Task: estimate the ωB97M-V/SMD//B3LYP-D4 with no outer waters result for aqueous [Hf(C6H5O3)(OH)5]²⁻ (octahedral, singlet, ligand bound by 1 phenolic O; ligand, in any protonation state: maltolate).
Answer: intrinsic atomic orbital partial charge on hafnium 1.62 e, intrinsic atomic orbital charge on the maltolate ligand -0.64 e, mean IAO partial charge on the OH ligands -0.60 e and maximum hydrogen IAO charge 0.378 e

Q: What does DD-PBE0 on HSE06 geometries give for a complex of a Zr monovacancy and F at the O position in zircon (ZrSiO4) (charge 0, spin 1/2, about C1 symmetry, nucleus: Zr with 8 O at 1.98 to 2.41 Å, 2.41 Å from the atom with the most spin) (remark: this charge is never the stable one; the isotropic part lacks core polarization)?
A: The ⁹¹Zr anisotropic hyperfine coupling constant b (A∥ = a + 2b) is 0.27 MHz.

Task: estimate the r2SCAN+rVV10 on rescaled rev-vdW-DF2 geometries result for subsurface interstitial Cl under the Rh(110) surface (1.6 Cl atoms/nm², most stable site 2.15 to 4.3 Å deep) (remark: the same calculation in rev-vdW-DF2 missed its lab check on pure metals; metastable, as a structure with a displaced host atom lies over 1 eV lower).
Answer: ΔE_abs(Cl) vs. HCl(g) − ½ H2(g) (< 0 exothermic) 6.31 eV and energy referenced to chlorine adsorbed on the surface 7.84 eV

Q: What does r2SCAN+rVV10 on r2SCAN geometries give for one impact of a neutral 15 eV Ar atom on reconstructed F-terminated amorphous Al2O3 (normal incidence, aimed 0.1 Å from the highest atom (F), path passing 0.07 Å from F 1.3 Å above the top and 0.98 Å from Al at the top, slab at 0 K) (remark: not checked against measurements; one trajectory, not a mean; a learned potential made the glass)?
A: The net energy change of the relaxed slab plus any departed species at rest, relative to the pristine slab and the free projectile is 1.34 eV.

Task: estimate the hybrid DFT (HSE06) result for a complex of a H interstitial defect and vanadium at the Si position in 4H-SiC (P63mc) (quasi-cubic Si site, spin moment 1 μB in charge state +1 and 2 μB in charge state 0).
Answer: mass-weighted displacement ΔQ between charge states +1 and 0 2.21 amu^½ Å and peak atomic displacement for the +1/0 charge-state pair 0.33 angstrom

Task: estimate the DFT (r2SCAN) result for an isolated 1.79 nm thick (100) slab of cubic TaC (Fm-3m) (number of atomic layers N = 8).
Answer: relaxed interlayer distance between layers 1 and 2 from the top 2.204 angstrom, relaxed interlayer distance between layers 2 and 3 from the top 2.232 angstrom and relaxed interlayer distance between layers 3 and 4 from the top 2.244 angstrom

Q: What does r2SCAN+rVV10 on r2SCAN geometries give for an excess Mo atom in non-crystalline Y2Si2O7 (q = +2, cell-to-cell mean) (remark: not checked against measurements; a learned potential made the glass; a lower path may be missing)?
A: The migration barrier over 10 Å from the lowest-energy site is 3.41 eV.

Task: estimate the LAK on r2SCAN geometries result for an O atom (bonded to 3 Ga; 2.32 Å from the defect) at an O vacancy holding two H (charge 0; as two H on metals; the missing O was bonded to 2 Ga and 1 Zn; nearest metals Zn at 1.7 Å, Ga at 2.3 Å, Ga at 2.3 Å, Zn at 3.4 Å and Ga at 3.4 Å) in amorphous GaZnO_x (Ga/Zn = 1/2) (remark: such values missed their lab check; a learned potential made the glass).
Answer: ¹⁷O C_Q 4.95 MHz

Q: What does HISS give for a complex of P at the Si position and Ge at the Si position in beta-Si3N4 (overall spin moment 1 μB when the defect charge is -2, 0 μB when it is -3) (remark: it has rearranged away from the named sites; one charge is never the lowest (negative U); the pair isn't bound at some charges; such values missed their lab check)?
A: The emission FWHM at 0 K for hole capture in charge state -3 is 0.67 eV.

Task: estimate the rev-vdW-DF2 result for Ti in place of one Ta atom 3.7 Å below the N-terminated ε-TaN(10-11) surface (remark: this method missed its lab check on pure metals).
Answer: ΔE_sub (Ti from Ti(s), Ta to Ta(s)) -1.03 eV

Q: What does binary-encounter-Bethe (BEB) theory on G0W0 levels//ωB97X-D3(BJ) give for gaseous SiH3(iBu) (name: isobutylsilane) (remark: not checked against measurements)?
A: The Maxwellian-averaged ionization rate coefficient at an electron temperature of 2 eV is 2.6e-16 m³/s, the Maxwellian-averaged ionization rate coefficient at an electron temperature of 3 eV is 2.6e-15 m³/s, the Maxwellian-averaged ionization rate coefficient at an electron temperature of 5 eV is 2e-14 m³/s and the Maxwellian-averaged ionization rate coefficient at an electron temperature of 10 eV is 1.1e-13 m³/s.

Q: What does LAK on r2SCAN geometries give for a Zn atom (bonded to 4 O; 3.17 Å from the defect) at an O vacancy (charge +2; the missing O was bonded to 2 In and 2 Zn; nearest metals Zn at 2.1 Å, In at 2.2 Å, In at 2.3 Å, Zn at 2.4 Å and Zn at 3.2 Å) in amorphous indium gallium zinc oxide with an atomic ratio of In:Ga:Zn = 5:1:6 (remark: such values missed their lab check; a learned potential made the glass; the sign means little, as η is near 1)?
A: The electric quadrupole interaction constant C_Q(⁶⁷Zn) is -27.5 MHz.

Q: What does LDA on r2SCAN+rVV10 geometries give for a shorted capacitor of tetragonal (P4mm) PbTiO3 (001) between Ru-ended RuAl(001) electrodes (16 cation planes thick, ending in TiO2 below and PbO above, CsCl-type RuAl strained to fit the film, abrupt single-domain model, at the top electrode) (remark: the same calculation in r2SCAN+rVV10 missed its lab check; the electrode is strained by up to 8.0%; carriers spilled into the film in r2SCAN+rVV10, so barriers and fields reflect a pinned band edge, not the interface; includes any change in the interface's bonding)?
A: The ferroelectric modulation of the electron barrier height (polarisation away from minus towards the electrode) is -0.09 eV.

Q: What does r2SCAN on HSE06 geometries give for a complex of Ga at the Zr position and Cl at the O position in monoclinic ZrO2 (charge +1, spin 1/2, on the O site with 3 Zr at a mean 2.09 Å, about C1 symmetry, nucleus: Cl with 1 Ga at 2.34 Å and 2 Zr at 2.50 to 2.62 Å, part of the defect, 2.87 Å from the atom with the most spin) (remark: this charge is never the stable one; the isotropic part lacks core polarization; in a test radical the isotropic part was over 25% off the all-electron value)?
A: The isotropic part of the ³⁵Cl hyperfine interaction is 3.28 MHz and the A_aniso(³⁵Cl) (A∥ = A_iso + 2A_aniso) is 3.88 MHz.

Q: What does optB86b-vdW give for an AbbA-BccB-CaaC-AccA-stacked 4-layer GaSe (anion positions in capital letters, lowest atomic plane first) (remark: not checked against measurements; sensitive to the choice of valence shells)?
A: The layer-layer binding energy per vdW interface is 18.68 meV Å⁻².

Task: estimate the hybrid DFT (HSE06) result for Mn at the Ga position in GaN (charge +1, spin 3/2, about Cs symmetry, nucleus: Ga with 4 N at 1.93 to 2.01 Å, 3.21 Å from the atom with the most spin).
Answer: ⁶⁹Ga quadrupolar coupling constant CQ 19.0 MHz, quadrupole asymmetry parameter 0.31, N↑ − N↓ in the atom's Voronoi cell 0.007 electrons, PAW-sphere s spin population of the atom 0.003 electrons and p-orbital spin population in the atom's PAW sphere 0.005 electrons

Q: What does hybrid DFT (HSE06) give for W on Be's site in wurtzite BeO (P63mc)?
A: The zero-phonon transition energy for electron capture by the q = +2 defect is 5.09 eV, the relaxation energy E_rel (electron capture, initial charge +2) is 1.11 eV, the average phonon energy for electron capture in charge state +2 is 107 meV, the lower-bound Huang-Rhys factor for capture of an electron by the defect with charge +2 is 10.4, the classical NMP barrier (e⁻ capture, initial charge state +2) is 3.56 eV and the luminescence peak if a centre of charge +2 captures an electron radiatively is 3.98 eV.

Task: estimate the DFT (r2SCAN) result for interstitial B near the interface of HfO2/SiO2 on Si(001) (model 2) (0.0 Å into the amorphous SiO2 from interface 3, the second interface of SiO2 with HfO2, bonded to 2 O at charge +3, bonded to 2 Hf + 1 O at charge -1, Fermi level at the VBM of Si, against α-rhombohedral B) (remark: one site in one model; includes a wider rearrangement of the stack; the defect moves or rebonds away from this site; not converged with the cell's size; its depth differs with its charge; not checked against measurements).
Answer: formation energy of the +1 charge state 0.40 eV

Task: estimate the r2SCAN molecular dynamics result for the recoil ejection of C from the surface of free sheet of graphene (kick 25° from the outward normal at a random open azimuth to the C atom, which has 3 C-C bonds to the surface and is outermost, 3.91 nm² cell at 0 K, one trajectory after a recoil of 22.07 eV).
Answer: restoring force F acting on the recoiling C atom at 3.43 fs 6.63 eV/Å, restoring force F acting on the recoiling C atom at 6.77 fs 8.37 eV/Å, restoring force F acting on the recoiling C atom at 10.79 fs 6.68 eV/Å, restoring force F acting on the recoiling C atom at 14.86 fs 4.74 eV/Å, restoring force F acting on the recoiling C atom at 20.75 fs 2.97 eV/Å and restoring force F acting on the recoiling C atom at 27.84 fs 1.50 eV/Å

Q: What does RPBE//rev-vdW-DF2 give for the reaction SiCH3* + H* → CH4* + Si* on Pt(111) (remark: not checked against measurements)?
A: The ΔE of reaction with adsorbates at infinite separation is 0.70 eV.

Task: estimate the PBEsol on HSE06 geometries result for C on N's site next to Mg on Al's site in wurtzite AlN (P63mc) (charge -1, spin 1/2, about C3v symmetry, nucleus: Al with 4 N at 1.86 to 1.91 Å, 4.92 Å from the atom with the most spin, mean of 3 alike).
Answer: e²qQ/h of ²⁷Al -1.82 MHz and N↑ − N↓ in the atom's Voronoi cell 0.002 electrons

Task: estimate the PBEsol on r2SCAN geometries result for the recoil ejection of O from the surface of fluorinated anatase TiO2(001), with 4.7 terminal F per nm² (momentum imparted along the outward normal to O lying 1.90 Å below the uppermost atom and held to the surface by 3 O-Ti bonds, 1.28 nm² surface cell at 0 K) (remark: not checked against measurements).
Answer: rigid dissociation energy for loss of neutral O (no atoms relaxed) 8.94 eV

Task: estimate the PBE0-D3(BJ)//ωB97X-D3(BJ) result for the gas-phase protolysis Rh(CH2CHCH2)3 + CH3C(O)OH → Rh(CH2CHCH2)2(CH3C(O)O) + CH3CHCH2 (remark: the same calculation in ωB97M-V missed its lab check on activation energies; part of the path wasn't followed, so the barrier may be higher).
Answer: activation enthalpy ΔH‡ at 298 K for the singlet pathway from isolated reactants 50.5 kJ/mol

Task: estimate the DFT (r2SCAN) result for Sc diffusion via vacancies in orthorhombic MoN (Pnma) (substituting for Mo, with an Mo vacancy partner, cell setting b < c < a) (remark: this method missed its lab check; the perfect host can distort, which makes this less sure; a structure wasn't relaxed in its final electronic state).
Answer: extrinsic diffusion activation energy (fixed vacancy concentration) 2.52 eV